Calculated properties

Within r2SCAN meta-GGA, NaCuZnTe2 [P3m1] is found to have a mass per unit volume of 5.24 g/cm³ and a crystal binding energy relative to isolated atoms of 2.75 eV atom⁻¹. Within r2SCAN meta-GGA, BaAg2Te2 [I4/mmm] is found to have a net magnetization of 0.0 μB per atom.